First-principles data

LaHfN<sub>2</sub> (space group R-3m) by DFT (r2SCAN) → formation energy -1.78 eV per atom
Zn<sub>2</sub>SbI (space group I-42d) by DFT (r2SCAN) → formation energy -0.28 eV per atom
Sn5Sb6 (space group Cmmm) by DFT (r2SCAN) → formation energy 0.05 eV per atom
orthorhombic vanadia (space group Pmmn) by r2SCAN+D4 → formation energy -2.50 eV per atom; vs observed: formation enthalpy = -373 kcal/mol (298 K)
bismuth trioxide (Bi<sub>2</sub>O<sub>3</sub>) (space group I-43d) by DFT (r2SCAN) → formation energy -1.12 eV per atom; vs observed: Bi2O3 (P21/c): formation enthalpy = -577 kJ/mol (298 K)
La2Nb12W3O37 (space group C2/m) by DFT (PBEsol) → formation energy -2.65 eV per atom
Zn2SiSe4 (space group I-42m) by r2SCAN+rVV10 → formation energy -0.68 eV per atom
MgCo<sub>2</sub>Ti<sub>9</sub>I<sub>6</sub> (space group Pmm2) by DFT (r2SCAN) → formation energy -0.53 eV per atom
HfZn<sub>2</sub> (space group P6<sub>3</sub>/mmc) by DFT (PBEsol) → formation energy -0.24 eV per atom
MgAl<sub>4</sub>Te<sub>7</sub> (space group C2) by HSEsol → formation energy -0.63 eV per atom
Ag<sub>2</sub>AuPSe<sub>4</sub> (space group Pmn2<sub>1</sub>) by DFT (r2SCAN) → formation energy -0.10 eV per atom
ordered LiTa<sub>0.5</sub>Nb<sub>0.5</sub>RhIn (space group R3m) by DFT (r2SCAN) → formation energy -0.43 eV per atom